Simulation summary

With r²SCAN, we obtain for LaMgZn10 (Pmmm) a formation enthalpy of -0.20 eV/atom.

Calculations on OsBeSi (I4mm) with r²SCAN yield a formation enthalpy of -0.51 eV/atom.

Calculations on CeFeSi2 (P-1) with r²SCAN yield a formation enthalpy of -0.59 eV/atom.

Calculations on HfPSe (Immm) with r²SCAN yield a formation enthalpy of -1.24 eV/atom.

With r2SCAN+rVV10, we obtain for Ba2Pd3InSb4 (P-4m2) a formation enthalpy of -0.80 eV/atom.

With r2SCAN+U, we obtain for SrEuNiWO6 (F-43m) a formation enthalpy of -2.60 eV/atom.

Calculations on Ta2Co3P (P6_3/mmc) with r²SCAN yield a formation enthalpy of -0.41 eV/atom.

Calculations on Rb2MnFeH6 (P-3m1) with r²SCAN yield a formation enthalpy of -0.21 eV/atom.

With r²SCAN, we obtain for ordered Ag2In0.5Ga0.5 (C2/m) a formation enthalpy of 0.03 eV/atom.

Calculations on Sc2Ni3IrSi4 (P-4m2) with r²SCAN yield a formation enthalpy of -0.88 eV/atom.

Calculations on Ba2ScNpSe6 (P2_1/c) with r2SCAN+rVV10 yield a formation enthalpy of -1.92 eV/atom.

Calculations on Sr2Au6ZnGe (C2/m) with r²SCAN yield a formation enthalpy of -0.48 eV/atom.

With r²SCAN, we obtain for Pd5Zn2Sb (Fmm2) a formation enthalpy of -0.41 eV/atom.

Calculations on KTl2WCl8 (P2/m) with r2SCAN+U+rVV10 yield a formation enthalpy of -1.21 eV/atom.

With r²SCAN, we obtain for SrTiNi2 (P4/mmm) a formation enthalpy of -0.06 eV/atom.

Calculations on C11H13ClN2O2 (P2_1) with r2SCAN+rVV10 yield a formation enthalpy of -0.29 eV/atom.